compound, space group, method, gravimetric heat capacity at constant volume (298 K) [J/g·K]
BaSrSi, Pnma, r2SCAN, 0.287
Ca2SiSe4, Ama2, r2SCAN+rVV10, 0.381